r²SCAN run on SrPtAl2Ge (strontium platinum aluminum germanide) (I4mm, #107) finished: average partial charge on strontium by Bader partitioning = 1.38 e, average partial charge on platinum by Bader partitioning = -3.00 e, average partial charge on aluminum by Bader partitioning = 1.72 e, average partial charge on germanium by Bader partitioning = -1.82 e
r²SCAN run on MgInCr4Se8 (magnesium indium chromium selenide) (F-43m, #216) finished: average partial charge on magnesium by Bader partitioning = 1.64 e, average partial charge on indium by Bader partitioning = 1.08 e, average partial charge on chromium by Bader partitioning = 1.26 e, average partial charge on selenium by Bader partitioning = -0.97 e
r²SCAN+rVV10 run on YTl2P2S7 (C2/c, #15) finished: average partial charge on thallium by Bader partitioning = 0.69 e, average partial charge on yttrium by Bader partitioning = 2.04 e, average partial charge on phosphorus by Bader partitioning = 1.51 e, average partial charge on sulfur by Bader partitioning = -0.92 e
r²SCAN run on Y2FePt3Ge4 (yttrium iron platinum germanide) (P-4m2, #115) finished: average partial charge on yttrium by Bader partitioning = 1.81 e, average partial charge on iron by Bader partitioning = 0.32 e, average partial charge on platinum by Bader partitioning = -1.39 e, average partial charge on germanium by Bader partitioning = 0.05 e
r²SCAN run on intermetallic TiRhIrPt (Pmmm, #47) finished: average partial charge on titanium by Bader partitioning = 1.63 e, average partial charge on rhodium by Bader partitioning = -0.28 e, average partial charge on iridium by Bader partitioning = -0.62 e, average partial charge on platinum by Bader partitioning = -0.74 e
r²SCAN+rVV10 run on Y2AgAuSe4 (yttrium silver gold selenide) (P-6m2, #187) finished: average partial charge on silver by Bader partitioning = 0.31 e, average partial charge on yttrium by Bader partitioning = 1.98 e, average partial charge on gold by Bader partitioning = 0.07 e, average partial charge on selenium by Bader partitioning = -1.09 e
r²SCAN run on Li5PS4Cl2 (Amm2, #38) finished: average partial charge on lithium by Bader partitioning = 0.90 e, average partial charge on phosphorus by Bader partitioning = 1.55 e, average partial charge on sulfur by Bader partitioning = -1.06 e, average partial charge on chlorine by Bader partitioning = -0.92 e
r²SCAN run on intermetallic MoCrCo (Imma, #74) finished: average partial charge on molybdenum by Bader partitioning = 0.32 e, average partial charge on chromium by Bader partitioning = 0.26 e, average partial charge on cobalt by Bader partitioning = -0.58 e
r²SCAN run on Tm3Ru2Ge3 (thulium ruthenium germanide) (Cmcm, #63) finished: average partial charge on thulium by Bader partitioning = 1.57 e, average partial charge on ruthenium by Bader partitioning = -1.04 e, average partial charge on germanium by Bader partitioning = -0.87 e
r²SCAN run on suolunite (Ca2Si2O5(OH)2·H2O) finished: average partial charge on calcium by Bader partitioning = 1.65 e, average partial charge on hydrogen by Bader partitioning = 0.64 e, average partial charge on silicon by Bader partitioning = 3.31 e, average partial charge on oxygen by Bader partitioning = -1.56 e
r²SCAN run on TcThAsN (P4/nmm, #129) finished: average partial charge on thorium by Bader partitioning = 2.35 e, average partial charge on technetium by Bader partitioning = 0.14 e, average partial charge on arsenic by Bader partitioning = -0.78 e, average partial charge on nitrogen by Bader partitioning = -1.71 e
r²SCAN run on Y3GeO7 (C222_1, #20) finished: average partial charge on yttrium by Bader partitioning = 2.24 e, average partial charge on germanium by Bader partitioning = 2.54 e, average partial charge on oxygen by Bader partitioning = -1.32 e
r²SCAN+rVV10 run on SrSc2Te4 (strontium scandium telluride) (Cmcm, #63) finished: average partial charge on strontium by Bader partitioning = 1.48 e, average partial charge on scandium by Bader partitioning = 1.70 e, average partial charge on tellurium by Bader partitioning = -1.22 e
r²SCAN run on intermetallic Ca3Ni4Sn4 (I-43m, #217) finished: average partial charge on calcium by Bader partitioning = 1.36 e, average partial charge on nickel by Bader partitioning = -0.50 e, average partial charge on tin by Bader partitioning = -0.52 e
r²SCAN run on intermetallic ErCr4Al8 (I4/mmm, #139) finished: average partial charge on erbium by Bader partitioning = 1.51 e, average partial charge on chromium by Bader partitioning = -0.55 e, average partial charge on aluminum by Bader partitioning = 0.09 e
r²SCAN run on Fr2AgBiF6 (francium silver bismuth fluoride) (Fm-3m, #225) finished: average partial charge on francium by Bader partitioning = 0.93 e, average partial charge on silver by Bader partitioning = 0.79 e, average partial charge on bismuth by Bader partitioning = 2.18 e, average partial charge on fluorine by Bader partitioning = -0.81 e
r²SCAN run on intermetallic Ca7In2Ga (C2/c, #15) finished: average partial charge on calcium by Bader partitioning = 1.23 e, average partial charge on indium by Bader partitioning = -2.85 e, average partial charge on gallium by Bader partitioning = -2.91 e
r²SCAN+rVV10 run on LaBi3Se6 (lanthanum bismuth selenide) (P2_1/m, #11) finished: average partial charge on lanthanum by Bader partitioning = 1.84 e, average partial charge on bismuth by Bader partitioning = 1.16 e, average partial charge on selenium by Bader partitioning = -0.89 e
r²SCAN run on Ni4Ge3Te (Pmm2, #25) finished: average partial charge on nickel by Bader partitioning = -0.14 e, average partial charge on germanium by Bader partitioning = 0.18 e, average partial charge on tellurium by Bader partitioning = 0.02 e
r²SCAN run on La2Pd12As7 (lanthanum palladium arsenide) (P-3, #147) finished: average partial charge on lanthanum by Bader partitioning = 1.62 e, average partial charge on palladium by Bader partitioning = -0.17 e, average partial charge on arsenic by Bader partitioning = -0.16 e
r²SCAN run on intermetallic CaMgAg4 (P6/mmm, #191) finished: average partial charge on calcium by Bader partitioning = 1.42 e, average partial charge on magnesium by Bader partitioning = 1.50 e, average partial charge on silver by Bader partitioning = -0.73 e
r²SCAN run on intermetallic Pt3Tl2 (P6_3/mmc, #194) finished: average partial charge on platinum by Bader partitioning = -0.36 e, average partial charge on thallium by Bader partitioning = 0.55 e
r²SCAN run on Ba2ScRuO6 (barium scandium ruthenium oxide) (Fm-3m, #225) finished: average partial charge on barium by Bader partitioning = 1.58 e, average partial charge on scandium by Bader partitioning = 2.08 e, average partial charge on ruthenium by Bader partitioning = 2.11 e, average partial charge on oxygen by Bader partitioning = -1.23 e
r²SCAN run on Ca3Ir2Zn9 (Immm) finished: average partial charge on calcium by Bader partitioning = 1.38 e, average partial charge on iridium by Bader partitioning = -1.25 e, average partial charge on zinc by Bader partitioning = -0.18 e
r²SCAN run on Sc2AsO2 (I4/mmm, #139) finished: average partial charge on scandium by Bader partitioning = 1.98 e, average partial charge on arsenic by Bader partitioning = -1.29 e, average partial charge on oxygen by Bader partitioning = -1.33 e
r²SCAN run on MnPt3Ge (manganese platinum germanide) (P-1, #2) finished: average partial charge on manganese by Bader partitioning = 1.06 e, average partial charge on platinum by Bader partitioning = -0.58 e, average partial charge on germanium by Bader partitioning = 0.68 e
r²SCAN run on intermetallic Sc3Au5 (P4/mmm, #123) finished: average partial charge on scandium by Bader partitioning = 1.69 e, average partial charge on gold by Bader partitioning = -1.01 e
r²SCAN run on intermetallic SrLa3Mg4 (Pmmm, #47) finished: average partial charge on strontium by Bader partitioning = 1.11 e, average partial charge on lanthanum by Bader partitioning = 0.65 e, average partial charge on magnesium by Bader partitioning = -0.77 e
r²SCAN+U run on MgNiCoF6 (magnesium nickel cobalt fluoride) (P-31c, #163) finished: average partial charge on magnesium by Bader partitioning = 1.79 e, average partial charge on nickel by Bader partitioning = 1.53 e, average partial charge on cobalt by Bader partitioning = 1.54 e, average partial charge on fluorine by Bader partitioning = -0.81 e
r²SCAN run on intermetallic Ba6Pd3Au (P2_1/m, #11) finished: average partial charge on barium by Bader partitioning = 1.06 e, average partial charge on palladium by Bader partitioning = -1.63 e, average partial charge on gold by Bader partitioning = -1.47 e
r²SCAN run on intermetallic ZrAuGaSn (Pmmm, #47) finished: average partial charge on zirconium by Bader partitioning = 1.40 e, average partial charge on gold by Bader partitioning = -1.07 e, average partial charge on gallium by Bader partitioning = -0.25 e, average partial charge on tin by Bader partitioning = -0.09 e
r²SCAN run on intermetallic La3YNi2 (C2/m, #12) finished: average partial charge on lanthanum by Bader partitioning = 0.61 e, average partial charge on yttrium by Bader partitioning = 1.05 e, average partial charge on nickel by Bader partitioning = -1.43 e